We ran PBEsol (partly with r²SCAN force constants) + T-matrix and Boltzmann transport on Co_{Si} in zinc-blende Ge₀.₅Si₀.₅ (F4̄3m, #216) (ordered structure, neutral charge state, 2S = 1, defect density 1×10²⁰ cm⁻³, 300 K, relaxation-time approximation) (remark: the same calculation in r2SCAN missed its lab check; leaves out scattering by the defect's spin or reorientation; rough, as its electronic state depends on the k-points; the real, disordered material conducts heat much less well) and found that its frequency at which the cumulative κ_L reaches 50% of its total is 1.6 THz and its mean free path below which phonons carry 50% of the heat is 130 nm.